Compound & Symmetry & System & Method & Result \\
\hline
La2Ni2Zn & Immm & (1 0 0) surface plane, t_film = 6.5 Å & HSE12s+SOC & near-Fermi-level density of states (DOS, window half-width ≈ 0.2 eV) 0.665 states/eV per atom \\
Mo2C & Pnnm & (010) surface, 7.8 Å film & optB88-vdW & near-Fermi-level density of states (DOS, window half-width ≈ 0.2 eV) 0.824 states/eV per atom \\
Cu2Al & P-3m1 & (10-10) surface plane, t_film = 10.7 Å & HSE06 & near-Fermi-level density of states (DOS, window half-width ≈ 0.2 eV) 0.270 states/eV per atom \\
NiAgCu5 & R3m & (11-20) surface plane, t_film = 5.2 Å & r²SCAN & near-Fermi-level density of states (DOS, window half-width ≈ 0.2 eV) 0.443 states/eV per atom; near-EF spin polarization -21.36 %; maximum atom-resolved spin moment 0.742 Bohr magnetons \\
TiZnBi & - & thin film exposing the (001) face, thickness ≈ 14 Å, indexed as {001} in the underlying tetragonal cell, Sn substituted for the outermost Bi & r²SCAN & near-Fermi-level density of states (DOS, window half-width ≈ 0.2 eV) 0.493 states/eV per atom \\
Pd2Bi & P-62m & - & HSE06 & near-Fermi-level density of states (DOS, window half-width ≈ 0.2 eV) 0.472 states/eV per atom \\
BaCaCu2Si2 & P-3m1 & - & vdW-DF3-opt1 & near-Fermi-level density of states (DOS, window half-width ≈ 0.2 eV) 0.682 states/eV per atom \\
PdAuCu3 & C2/c & (0 0 1) surface plane, t_film = 4.3 Å & PBEsol & near-Fermi-level density of states (DOS, window half-width ≈ 0.2 eV) 0.455 states/eV per atom \\
Ru2AlSi & P4/mmm & (1 1 0) surface plane, t_film = 4.1 Å & PBEsol & near-Fermi-level density of states (DOS, window half-width ≈ 0.2 eV) 1.177 states/eV per atom \\
Mg3HfAu4 & P4/mmm & (110) surface, 11.4 Å film & r2SCAN+SOC & near-Fermi-level density of states (DOS, window half-width ≈ 0.2 eV) 0.498 states/eV per atom \\
Mg3Ir2Ag & P4/mmm & (110) surface, 6.7 Å film & r²SCAN & near-Fermi-level density of states (DOS, window half-width ≈ 0.2 eV) 0.675 states/eV per atom \\
V2IrC & R3m & (11-20) surface plane, t_film = 5.6 Å & PBEsol & near-Fermi-level density of states (DOS, window half-width ≈ 0.2 eV) 1.022 states/eV per atom \\
Sc2Pt2Ga3Al & Cm & (0 1 0) surface plane, t_film = 10.5 Å & r²SCAN & near-Fermi-level density of states (DOS, window half-width ≈ 0.2 eV) 0.460 states/eV per atom \\
Hf2ZnC & Cmcm & (0 0 1) surface plane, t_film = 6.7 Å & HSE06 & near-Fermi-level density of states (DOS, window half-width ≈ 0.2 eV) 0.305 states/eV per atom \\
ZrTaCSn & P-3m1 & - & HSE12s & near-Fermi-level density of states (DOS, window half-width ≈ 0.2 eV) 0.326 states/eV per atom \\
Pd8AuSn2 & Immm & (010) surface, 10.8 Å film & PBEsol & near-Fermi-level density of states (DOS, window half-width ≈ 0.2 eV) 0.481 states/eV per atom \\